Calculated properties

| Compound | Symmetry | Case | Theory | Remark | Result | lab value |
|---|---|---|---|---|---|---|
| SrYSe2F | P4/nmm | (101) surface, 7.8 Å film | r2SCAN | - | calculated band gap 1.7 eV | - |
| Zn4PdIr2 | I4/mmm | substitutional platinum on the palladium site (PtPd), 1 of 4 replaced | HISS | - | DOS near EF (about ±0.4 eV) 0.138 states/eV per atom | - |
| ditantalum silicide | Pnma | - | MS-PBEl | doubtful: it includes the strain energy of another functional's geometry | E_form -0.5 eV atom⁻¹ | Ta2Si (I4/mcm): formation enthalpy -30 kcal/mol (298 K) |
| Sb2STe2 | Pm | nanosheet, 2L | r2SCAN+D3(BJ) | - | cleavage energy Ecl 0.3 J/m^2 | - |
| WNb2 | - | (001) slab, approx. thickness 10 Å, Ta instead of the outermost Nb | PBEsol | - | nearest-neighbor distance averaged over all atoms 2.719 Å; thickness t measured between outermost atomic centres 7.872 Å; substituent–host nearest-neighbor distance in the film 2.696 Å | - |
| In3Rh2La3 | P31m | substitutional cadmium on the indium site (CdIn), 1 of 9 replaced | r2SCAN | - | a 7.719 Å; c-axis length 3.973 Å; mean distance between the dopant and its 10 nearest neighbours 3.280 Å; volume change per atom -0.238 % | - |
| NbMo2VSe8 | P-6m2 | - | r2SCAN+D3(BJ) | - | max. atomic spin moment ms 1.129 Bohr magnetons | - |
| rubidium bisulfide | Cmcm | - | HSE06 | - | average volume per atom 27 A^3/atom | - |